Calculated properties

[r2SCAN molecular dynamics] F-passivated 2×1 Si(100) surface with each dimer atom capped by a single F, one impact of a neutral 15 eV Ar atom, incident along the normal, aimed at a point 0.1 Å from the highest atom, which is F, on a line that passes 0.11 Å from F 1.5 Å above the top and 0.60 Å from Si at the top, slab at 0 K, depths below the host's highest atom, negative above it (remark: one trajectory, not a mean): distance of the incident particle from the nearest target atom 111.6 fs into the simulation = 3.23 Å, distance of the incident particle from the nearest target atom 153.6 fs into the simulation = 2.95 Å, distance of the incident particle from the nearest target atom 237.6 fs into the simulation = 3.01 Å, distance of the incident particle from the nearest target atom 279.6 fs into the simulation = 2.67 Å, distance of the incident particle from the nearest target atom 321.6 fs into the simulation = 2.93 Å, distance of the incident particle from the nearest target atom 399.6 fs into the simulation = 3.55 Å
[binary-encounter-Bethe (BEB) theory on Hartree-Fock orbitals with an ωB97M-V threshold] gaseous CoOBr2, name: dibromooxocobalt (remark: not checked against measurements; its ionization threshold is unsure; Hartree-Fock's electronic state may differ from DFT's): peak electron-impact TICS = 10.8 Å², electron energy E_max at peak ionization cross section = 73 eV
[PW6B95-D3(BJ)//ωB97X-D3(BJ)] the reactant complex of the gas-phase ligand exchange RhCl3 + AlI3 → RhCl2I + AlClI2, singlet (remark: not checked against measurements; a ground state's spin is unsure): H − H(separated reactants) at 298 K = -46.8 kJ/mol
[r2SCAN] amorphous InZnO_x (In/Zn = 1/5), O atom (neighbours Zn at 1.91 Å (which has 4 O), Zn at 1.92 Å (4 O), Zn at 1.92 Å (4 O); 2.51 Å from the defect) with the most spin in its sphere at interstitial H (charge 0; as H on metal; nearest metals Zn at 1.7 Å, Zn at 1.8 Å, Zn at 2.1 Å, Zn at 3.0 Å and Zn at 3.1 Å) (remark: a learned potential made the glass; the structure isn't a minimum in HSE06; this form is never the stable one in HSE06): A_iso(¹⁷O) = -22.3 MHz, ¹⁷O hyperfine tensor eigenvalue closest to zero = 3.3 MHz, ¹⁷O hyperfine principal value (intermediate in magnitude) = 3.7 MHz, largest-magnitude principal value of the ¹⁷O hyperfine tensor = -73.9 MHz
[HISS] monoclinic HfO2 [P21/c], F on O's site next to a vacancy of O, on the O site with 3 Hf neighbours at a mean 2.08 Å and the O site with 3 Hf neighbours at a mean 2.08 Å, net spin 0 μB at charge +3 and 1 μB at charge +2 (remark: the pair isn't bound at some charges; the host also self-traps holes; such barriers missed their lab check, and real ones can be far lower): classical thermal barrier for hole capture from the 1D configuration-coordinate model, starting charge state +2 = 1.55 eV, Marcus barrier for hole capture in charge state +2 = 1.30 eV
[LDA] tetragonal (P42/nmc) Hf0.75Zr0.25O2 with La on 12.5% of the cation sites and compensating vacancies on 3.12% of the O sites, stress-free, one quasi-random Hf21Zr7La4O62 cell (remark: the same calculation in r2SCAN+rVV10 missed its lab check; the tetragonal cell is distorted, and is tetragonal only on average; nearer to cubic than to tetragonal): mean static dielectric constant at fixed strain = 30.5, smallest principal static relative permittivity, strain-clamped = 27.1, intermediate principal low-frequency dielectric constant at constant strain, ionic plus electronic = 29.0, largest principal low-frequency dielectric constant, clamped (fixed strain) = 35.6
[r2SCAN+rVV10//rev-vdW-DF2] CHCHCCCH* → CHCHC* + CHC* on Co/Si-terminated CoSi(100) (remark: the same calculation in rev-vdW-DF2 missed its lab check; the slab's lower magnetic state isn't used): energy barrier for the surface reaction from the adsorbed initial state = 1.21 eV
[r2SCAN] orthorhombic B2LuRu [Pnma, No. 62], r²SCAN meta-GGA geometry, axes labelled c, a, b from longest to shortest: ρλ along the a axis at constant λ = 22.3 ×10⁻¹⁶ Ω m², (ρ₀λ)_b, constant mean free path = 19.9 ×10⁻¹⁶ Ω m², ρ₀λ product along c (constant mean free path approximation) = 23.4 ×10⁻¹⁶ Ω m², ratio λ/⟨σ⟩ of mean free path to direction-averaged conductivity (constant λ) = 21.8 ×10⁻¹⁶ Ω m²
[HSE06 on r2SCAN geometries] non-crystalline In–Ga–Zn oxide with [In]:[Ga]:[Zn] = 1:3:2, O atom (bonded to 2 Ga and 1 Zn; 3.60 Å from the defect) at interstitial H (charge +1; as a hydroxyl; nearest metals Ga at 2.4 Å, Ga at 2.5 Å, Ga at 2.5 Å, Ga at 2.7 Å and In at 3.2 Å) (remark: such values missed their lab check; a learned potential made the glass): ¹⁷O quadrupolar coupling constant C_Q = 4.23 MHz
[B2GP-PLYP-D3(BJ)//ωB97X-D3(BJ)] the gas-phase dissociative electron attachment e⁻ + GeHEt3 → GeHEt2 + C2H5⁻ (remark: not checked against measurements): thermochemical threshold at 0 K = 3.55 eV
[harmonic transition-state theory on r2SCAN+rVV10//rev-vdW-DF2] the reaction Ni(CH3CH(CH3)NC(CH2)NCH(CH3)CH3)(iPr-amd)* → Ni(iPr-amd)* + CH3CH(CH3)NC(CH2)NCH(CH3)CH3* on Si-terminated NiSi2(111), iPr-amd: N,N'-diisopropylacetamidinate (remark: the same calculation in rev-vdW-DF2 missed its lab check on barriers; close to its periodic image, so may depend on the cell's size): log10(kf/s⁻¹) at 200 °C = 11.0, log10(kf/s⁻¹) at 300 °C = 11.3, log10(kf/s⁻¹) at 400 °C = 11.5, 300 °C reverse rate constant per site at unit coverages, log10(k/s⁻¹) = -3.6
[ωB97X-D3(BJ)] gaseous MeCH=NH⁺, doublet, cation of: ethanimine: zero-point energy correction = 1.786 eV, lowest harmonic vibrational frequency = 166 cm-1, maximum harmonic wavenumber ν̃_max = 3564 cm-1